Simulation summary

crystal	case	method	remark	log10 of the pre-exponential factor in s⁻¹ at 900 °C, including the zero-point contribution
amorphous hydrogenated silicon carbonitride (a-SiCN:H) containing 39 at.% hydrogen (Si36N22C28H54 model)	reaction Si-C + HBr → Si-Br + H-C of one molecule with one Si-C bond, scission of a representative 1.87 Å bond, with 1 N and 3 C around the attacked silicon and 2 H and 2 Si around the leaving carbon, whose other bonds lie 105°, 113° and 117° from it	transition-state theory on r2SCAN+rVV10	not checked against measurements; the glass is a bond-switching model; other bonds change too; the highest of 2 saddles; no tunnelling or back reaction	11.2
porous low-k organosilicate glass (SiCOH) with two methyl groups per three Si atoms (simulated as Si27C18O45H54)	reaction Si-O + HF → Si-F + H-O of one molecule with one Si-O bond, one site picked for a low-lying TS, d(Si–O) = 1.62 Å, ∠Si–O–Si = 136°, attacked Si bound to 3 O + 1 C, leaving O to 2 Si	transition-state theory on r2SCAN+rVV10	not checked against measurements; the glass is a bond-switching model; the highest of 2 saddles; no tunnelling or back reaction	12.1